compound	symmetry	case	method	remark	surface energy [J/m^2]
dichromium boride (010) surface	Fddd, No. 70	5.5 Å thick	PET-OMat-S (machine-learned potential)	-	3.6
BaAsF (110) surface	Cmcm, No. 63	8.5 Å thick	optB88-vdW	doubtful: it includes the strain energy of another functional's geometry	0.7